Task: estimate the DFT-HSE06 result for Ti2Al3 (C2/m) (remark: without LO-TO splitting).
Answer: highest-frequency Γ mode without LO–TO splitting 345 cm-1

Q: What does mBEEF give for Zr2TaRu6In3 (Cmmm) (remark: doubtful: it includes the strain energy of another functional's geometry)?
A: The ΔHf is -0.44 eV per atom.

Q: What does WC give for hexagonal diamond Sn (P63/mmc) (-1.5% biaxial strain in the (0001) plane) (remark: without LO-TO splitting)?
A: The highest-frequency Γ mode without LO–TO splitting is 198 cm-1.
Experiment gives unstrained Sn (β-Sn, I41/amd) a highest zone-centre phonon of 132.5 cm⁻¹ (Γ5 mode, neutron scattering).

Q: What does HSEsol give for calcium rhodium nickel silicide (CaRhNiSi2) (I-4m2) (+1.2% [110] uniaxial strain)?
A: The cell volume per atom is 15.4 Å³ per atom.

Q: What does DFT (LDA) give for PdGe (palladium monogermanide) (P4/nmm)?
A: The average DOS within approximately ±0.2 eV of the Fermi level is 0.210 states/eV per atom and the average band velocity magnitude at EF is 8.380 10⁵ m/s.

Q: What does DFT-r2SCAN give for Ba3P2O2Se6 (P-3m1) (-0.75% (0001) biaxial strain)?
A: The minimum optical phonon frequency ω_min at the Γ point (imaginary modes negative) is -27.77 cm-1, the average electronic part of the relative permittivity is 4.670 and the direction-averaged n(0) is 2.161.

Task: estimate the DFT-PBEsol result for Ba2Zn4AlGaCd2 (Amm2).
Answer: bulk elastic modulus 50 GPa

Task: estimate the optB88-vdW result for intermetallic Hf2RuZn (P4/mmm).
Answer: average DOS within approximately ±0.4 eV of the Fermi level 0.526 states/eV per atom